Calculated properties

BEEF-vdW on rescaled rev-vdW-DF2 geometries gives subsurface interstitial H under the Si-terminated MnP-type RhSi(011) surface (axes b < a < c, the most weakly bound atom of an adsorbed layer of 10.1 H atoms/nm² (8 per cell), with the others left on the surface, most stable site 2.15 to 4.3 Å deep) (remark: the same calculation in rev-vdW-DF2 missed its lab check on pure metals) an energy relative to the adsorbed state H* of 1.12 eV. RPBE on rescaled rev-vdW-DF2 geometries predicts that a layer of atomic F on the Si/Ti-terminated Ti5Si3(0001) surface (4.2 F atoms/nm²) (remark: the same calculation in rev-vdW-DF2 missed its lab check on pure metals) has an average binding energy per F with μ_F = E(HF, g) − ½ E(H₂, g), negative if exothermic of -1.79 eV. r2SCAN+rVV10 predicts that a w-Al₀.₆₇Sc₀.₃₃N(0001) capacitor (Mo(110) electrodes, shorted, V = 0) (8 cation planes thick, ordered alloy with zigzag chains of the rarer cation, bcc Mo strained to fit the film, single domain, with Ga in place of all the outermost cations at its top interface) (remark: not checked against measurements; an interface reacted) has a change in mean electron barrier of both interfaces on polarization reversal (P_up − P_down) of 0.43 eV, an E_up − E_down per unit area of -0.81 J/m^2 and a top-electrode voltage at which both polarization states are equally stable (to first order) of 0.35 V. harmonic transition-state theory on rev-vdW-DF2 gives the reaction Al(CH3CH(CH2)CH3)2(Cp)* → Al(CH3CH(CH2)CH3)2* + (Cp)* on Al/Cu-terminated η2-CuAl(001) (axes b < c < a) (remark: this method missed its lab check on barriers) a log10(k_rev/s⁻¹) at 300 °C, per site at unit coverages of 7.1 and a log₁₀ of the surface reaction probability per collision from the gas phase at 300 °C of 0.0. r2SCAN+rVV10 on rescaled PBEsol geometries gives the (30-31) surface of Co (P63/mmc) (unreconstructed, terrace ending in a close pair of planes, vicinal to (10-10), lowest-energy edge termination in PBEsol, whose least coordinated atom is Co with 8 neighbours) (remark: not checked against measurements) a surface energy of 2.81 J/m^2. When Co (phase not stated) is measured, the mean surface energy is 2.282 J/m² (high temperature, printed temperature unit doubtful). binary-encounter-Bethe (BEB) theory on G0W0 levels//ωB97X-D3(BJ) predicts that gaseous B(SMe)3 (name: tris(methanethiolato)borane) (remark: not checked against measurements) has a total cross section for ionization by electron impact at 70 eV of 23.6 Å², a total cross section for ionization by electron impact at 100 eV of 22.3 Å², a total cross section for ionization by electron impact at 200 eV of 16.9 Å², a total cross section for ionization by electron impact at 500 eV of 9.55 Å² and a total cross section for ionization by electron impact at 1000 eV of 5.70 Å². HSE06 ΔSCF on r2SCAN+rVV10 geometries predicts that a C atom (bonded to H, 2 C and Sc; C-C 1.42 Å, C-Sc 2.46 Å; one of 8 alike) of intact adsorbed Sc(MeCp)3 on silanol-terminated SiO₂ (α-cristobalite, (101) face) with 4.9 single ≡Si–OH sites per nm² (adsorption density 0.61 nm⁻²) (remark: its lab check passed, but had no case like this; partly dissociated, with a bond stretched by over 18%) has a C 1s BE (vs. E_vac of the adsorbate-free surface, one-point calibration to experiment) of 289.21 eV. PBE0-D3(BJ)/SMD//B3LYP-D4 with no outer waters predicts that the binding of C₃H₂O₄²⁻ to [Ba(H₂O)₉]²⁺ yielding [Ba(C₃H₂O₄)(H₂O)₈] + H₂O in aqueous solution (ligand, in any protonation state: malonate) (remark: the same calculation in ωB97M-V/SMD missed its lab check; the method's mean absolute error on like measurements is 10.0 log units) has a decadic logarithm of the complexation constant at 25 °C of 4.9. HSE06 gives the N_Ge-Oᵢ associate in diamond-cubic Ge (at the measured lattice, charge +1, Cs symmetry, local vibrational mode: the highest of 5, an asymmetric Ge-O-Ge stretch) a harmonic frequency calculated in the 64-atom host supercell with one k-point of 879 1/cm. HSE06 predicts that an Ag_Al center in sapphire (Al₂O₃) (charge 0, spin 1, about C3 symmetry, nucleus: Ag with 6 O at 2.04 to 2.13 Å, part of the defect and with the most spin) (remark: transition-metal guests' couplings missed their lab check; the orbital term is left out, and may be large) has an axial component b of the ¹⁰⁷Ag hyperfine tensor (A_∥ = A_iso + 2b) of 1.61 MHz. harmonic transition-state theory on RPBE//rev-vdW-DF2 predicts that the reaction Ir(C2H4)2(Cp)* → Ir(cyclo[CCHCHCHCH])(C2H4)2* + H* on Ir(211) (remark: an adsorbate's ring lies on the surface, and has nearly left its metal; the barrier may be far too high, as the path may not begin at the reactant's lowest pose; it probably has a faster way to split) has a log10 k_fwd (s⁻¹) at 200 °C of -2.7, a log10 k_fwd (s⁻¹) at 300 °C of -0.2, a log10 k_fwd (s⁻¹) at 400 °C of 1.6 and a log10(k_rev/s⁻¹) at 300 °C, per site at unit coverages of -7.1. r2SCAN+rVV10 predicts that the band of the antisymmetric Mo-F stretch of F bonded to Mo and Rh (the lower in wavenumber of 2 such; one mode per cell) at the reacting site after the step MoF6 → MoF5* + F* on clean Rh(111) surface (1.0 nm² surface cell) (remark: such values missed their lab check in r2SCAN+rVV10; the product may have lower forms) has a harmonic frequency of 394 1/cm. HSE06 gives a Coᵢ center in o-HfO₂ (Pca2₁, #29) (remark: a lower state may be missing; less sure for a partly filled d or f shell; the host's gap may be too narrow; this method missed its lab check) a charge-state transition level (0/2-) referenced to the VBM of 5.28 eV, a charge-state transition level (0/2-) under the CBM of 0.81 eV, a charge-state transition level (2-/3-) referenced to the VBM of 5.71 eV and a charge-state transition level (2-/3-) under the CBM of 0.38 eV. PBEsol gives zinc-blende-type GaN alloyed with Ca and Nb at cation fractions of 8.33% and 4.17%, respectively (σ = 0, single SQS configuration, Ga₄₂Ca₄Nb₂N₄₈) (remark: not checked against measurements) an a-axis lattice constant of 4.572 angstrom. rev-vdW-DF2 predicts that the reaction Mo((CH3)3CN)(N(CH3)2)* → Mo((CH3)3CN)* + N(CH3)2* on Mo/Si-terminated tetragonal MoSi2(110) (remark: this method missed its lab check) has a forward activation barrier from the adsorbed reactant of 1.51 eV. r2SCAN+rVV10 predicts that polar o-ZrO₂ co-doped with cation-site Ta (6.25%) and anion-site N (3.12%) (fully relaxed at zero stress, one Zr₃₀Ta₂O₆₂N₂ special quasirandom structure, uniform switching path that exchanges the polar and spacer layers) has a mean anion–cation relative displacement of 0.570 angstrom and a path-averaged dynamical charge of the anion of -2.00 e. LAK on r2SCAN geometries gives an In atom (neighbours O at 2.10, 2.11, 2.12, 2.14 and 2.36 Å; nearest metal Ga at 3.22 Å; 4.22 Å from the defect) at an O vacancy with one H 3.6 Å away (charge 0; as H on metal; the missing O was bonded to 1 In, 1 Ga and 2 Zn; the metals nearest to the vacant site are In at 2.0 Å, In at 2.0 Å, Zn at 2.1 Å, Ga at 2.6 Å and Zn at 3.3 Å) in amorphous In-Ga-Zn oxide (In:Ga:Zn = 1:1:2) (remark: a learned potential made the glass; it may ionize in a larger cell; this form is never the stable one in HSE06) an integrated s spin density within the atom's PAW sphere of 0.005 electrons, a p spin population ρ_p inside the atom's PAW sphere of 0.001 electrons and a spin-up minus spin-down d occupation in the atom's PAW sphere of 0.000 electrons. rev-vdW-DF2 gives the reaction Ni(Me-amd)2* → Ni(CH3NC(CH3)NCH2)(Me-amd)* + H* on Al-terminated Ni2Al3(10-11) (Me-amd: N,N'-dimethylacetamidinate) (remark: this method missed its lab check; the barrier may be too low, as DFT didn't follow the whole path) a forward activation barrier from the adsorbed reactant of 1.34 eV and a transition-state energy referenced to the vapor-phase reactant of -4.08 eV. RPBE on r2SCAN+rVV10 geometries gives single Sc atom on freestanding 1H-WSe₂ monolayer with two adjacent Se column vacancies (four Se atoms missing) (remark: the same calculation in r2SCAN+rVV10 missed its lab check) an E_bind at the most favourable binding site, free-atom reference, positive when bound of 4.22 eV, a saddle-point energy for permeation relative to the free atom of -2.93 eV, an energy relative to an adatom on the pristine sheet at its deepest site of -3.31 eV and an energy change from an adatom on the pristine sheet to the transition state for crossing the sheet of -2.03 eV. harmonic transition-state theory on r2SCAN+rVV10//rev-vdW-DF2 predicts that WOF₄(ads) → WOF₃(ads) + F(ads) on WSi₂(112) (tetragonal, Si termination, H precoverage 7.2 nm⁻²) (supercell area of 1.24 nm²) (remark: the same calculation in rev-vdW-DF2 missed its lab check on clean surfaces' barriers; the barrier may be too high, as the path starts above the reactants' lowest state; the layer rearranges into a higher form than its reference, and a lower one may exist; may be too fast, as any rise to the separated fragments isn't counted) has a log10 k_fwd (s⁻¹) at 200 °C of 4.4, a log10 k_fwd (s⁻¹) at 300 °C of 5.8 and a log10 k_fwd (s⁻¹) at 400 °C of 6.7. HISS gives a Ni_Ti center in antiferrodistortive SrTiO₃ (total magnetic moment 1 μB for q = -1 and 2 μB for q = -2) (remark: one charge is never the lowest (negative U); a lower electronic state was found; depends on the cell's size; may include a distortion of the host itself; such barriers missed their lab check, and real ones can be far lower) a classical electron capture barrier at charge -1 from the configuration coordinate diagram of 0.39 eV, a Marcus barrier height for electron trapping at the defect with charge -1 of 0.51 eV, a height of the crossing point above the initial-state minimum in the configuration coordinate diagram, hole capture at q = -2 of 0.01 eV and a Marcus barrier height for hole trapping at the defect with charge -2 of 0.02 eV. LDA on r2SCAN+rVV10 geometries predicts that a slab model of the tetragonal Hf₀.₅Zr₀.₅O₂ (101) surface (P42/nmc, free-standing, 6 cation layers) (hkl referred to a 3.6×3.6×5.2 Å cell, Hf/Zr alternating planes, clean surfaces, 2 Lu substituting Hf and 1 O vacancy per 45 Å², dopants in the topmost cation layer) (remark: not checked against measurements; the doped film is only metastable) has an E_sol(Lu), bixbyite Lu₂O₃ consumed, monoclinic HfO₂ released of -0.474 eV per Lu and a vacuum-level step change ΔΔE_vac (doped minus undoped, dopant side minus opposite side) of -0.33 eV. r2SCAN+rVV10 predicts that a free-standing (10-10) film of 5 cation layers cut from hexagonal (P-3m1) La2O3 (indexed on a 3.9 × 3.9 × 6.1 Å cell, bare) (remark: not checked against measurements) has a vertical distance from cation layer 1 to cation layer 2, counted from the face where the vacuum level is higher of 3.348 angstrom, a vertical distance from cation layer 2 to cation layer 3, counted from the face where the vacuum level is higher of 3.432 angstrom, a vertical distance from cation layer 3 to cation layer 4, counted from the face where the vacuum level is higher of 3.432 angstrom and a vertical distance from cation layer 4 to cation layer 5, counted from the face where the vacuum level is higher of 3.346 angstrom. r2SCAN on r2SCAN+rVV10 geometries gives HfS₂ in space group P-3m1 doped to 3.1×10²⁰ cm⁻³ with N on the S sublattice (1.04% of sites) (layered bulk, neutral dopants in a periodic supercell, undoped r2SCAN+rVV10 lattice parameters, without SOC) (remark: not checked against measurements) a Fermi velocity relative to that of the undoped band, corrected for supercell zone folding of 0.98, a retained spectral weight (unfolded band, Fermi surface) of 93 %, a nitrogen admixture in the band at the Fermi energy of 0.1 % and a percentage contribution of the replaced atom to the undoped band at the Fermi level of 1.0 %. r2SCAN gives an O atom (bonded to 4 Zn; to 3 Zn without the defect; 3.85 Å from the defect) at interstitial H (charge -1; as a hydroxyl; nearest metals Ga at 2.3 Å, Ga at 2.5 Å, Ga at 2.5 Å, Zn at 3.0 Å and Zn at 3.5 Å) in a-GaZnO (Ga:Zn = 1:2) (remark: not checked against measurements; a learned potential made the glass; metals trap two of the electrons, and in HSE06 such forms are almost never as stable as charge +1; without the cell's charged background, about 0.2 eV higher per unit of positive charge; with the core hole its sign may differ) an initial-state chemical shift of the O 1s binding energy from its mean in the defect-free film of -0.54 eV and an initial-state chemical shift of the O 1s XPS binding energy from the same atom's defect-free value of 0.15 eV. r2SCAN+rVV10 gives the etch step (*N)Si(OH)3 + H2O(g) → *NH + Si(OH)4(g) (H2O breaking the last Si-N back bond, with a neighbouring group of the surface as the proton's relay; once the site has reacted with 2 H2O) on β-Si3N4(0001) with 6.0 NH2 and 6.0 NH per nm² (1.50 nm² cell) (remark: not checked against measurements) a reactant adsorption energy (negative if bound) of -0.66 eV, a ΣE(isolated products) − ΣE(isolated reactants) of -0.07 eV, a reaction energy before product desorption (relative to isolated reactants) of -1.21 eV and an E_des of the gaseous product of 1.14 eV. r2SCAN predicts that a Be_Si center in 4H-SiC (P6₃mc, #186) (4H polytype, charge -2, C3v symmetry, local vibrational mode: the 3rd highest of 3, mostly of atoms other than the defect's Be, 2-fold degenerate, in a phonon gap) has a fraction of the mode's kinetic energy on a C atom 1.90 Å from the defect's Be atom (largest fraction among 3 such atoms) of 0.23, a kinetic energy fraction of the mode localized on the 2nd largest contributor of the 3 C neighbors at 1.90 Å from the defect Be of 0.19, a 3rd highest kinetic energy distribution (KED) fraction among the 3 carbon atoms 1.90 Å from the defect's beryllium of 0.16 and a mode kinetic energy fraction on the defect Be of 0.07. r2SCAN+rVV10 on r2SCAN geometries predicts that a single Ti atom inserted into an amorphous SiCN:H network with 39 at.% H (defect charge +1, ensemble average over cells) (remark: not checked against measurements; the glass is a bond-switching model; an electronic state is unsure; a lower path may be missing; a saddle is unconfirmed) has a barrier for 10 Å migration out of its deepest site of 3.41 eV. r2SCAN gives the O atom (of those within 4 Å) whose 1s level changes most at an O vacancy holding one H (charge -1; with two electrons trapped on metals) in amorphous indium gallium zinc oxide with an atomic ratio of In:Ga:Zn = 3:1:1 (remark: such values missed their lab check; a learned potential made the glass; most sites may ionize in a larger cell; some sites aren't minima in HSE06; some sites include a lasting rearrangement of the glass; most sites are probably less stable than at charge +1) a mean absolute nuclear quadrupole coupling constant C_Q of oxygen-17 across 30 sites of 3.61 MHz, a smallest absolute ¹⁷O quadrupole coupling constant C_Q among 30 sites of 1.15 MHz, a maximum magnitude of the ¹⁷O quadrupolar coupling constant C_Q over 30 sites of 5.54 MHz, a variability (1 SD) in the magnitude of the ¹⁷O QCC (C_Q) across 30 sites of 1.28 MHz, an average absolute ¹⁷O quadrupole coupling constant C_Q for the 3 sites where O is bonded to 2 In and 1 Ga of 3.97 MHz and an average absolute ¹⁷O quadrupole coupling constant C_Q for the 3 sites where O is bonded to 2 In and 1 Zn of 5.26 MHz. PBEsol predicts that a perovskite superlattice with CaTiO₃ and CaZrO₃ layered parallel to the (001) plane (1/1 stacking of cation planes, fully relaxed cell, P21 symmetry, pseudocubic setting a ≤ b) (remark: the same calculation in r2SCAN+rVV10 missed its lab check; the cell is polar, so this may be a frozen ferroelectric's response) has a soft-mode frequency (E ∥ a) of 74 1/cm, a soft-mode frequency along the b axis of 197 1/cm, a c-axis soft-mode frequency of 128 1/cm, a proportion of the ionic dielectric response along a arising from the soft phonon of 0.13, a soft-mode fraction of the ionic dielectric constant along b of 0.25 and a soft-mode fraction of the ionic dielectric constant along c of 0.15. r2SCAN+rVV10 predicts that a Cl atom (bonded to W, and to Si of the surface; one of 2 alike) of intact adsorbed WCl5 on clean NiSi(010) (Pnma setting, b the shortest axis) (adsorption density 0.89 nm⁻²) (remark: the thin slab distorts; the surface is metastable, as it has a lower form; at best metastable, as a reacted form is lower) has a Cl–W bond length of 2.62 angstrom, a Cl–Si(surf) bond length of 2.22 angstrom and a height h above the top non-H atom of the adsorbate-free slab of 2.0 angstrom. HSE06 gives Cr migration by the interstitial mechanism in wurtzite BeO (P63mc) (path: the lowest for long-range travel within one plane, charge +3) (remark: a rival form or path lies close; the supercell may bias an open shell's anisotropy; not checked against measurements) a strain derivative of the migration barrier for biaxial strain in the (001) plane (tensile positive) of 22 meV/%, a (∂E_m/∂ε)_min over orientations, uniaxial stress along [100], tension positive of -28 meV/% and a highest change in migration barrier per unit tensile strain over all orientations, uniaxial stress along [100] of 29 meV/%.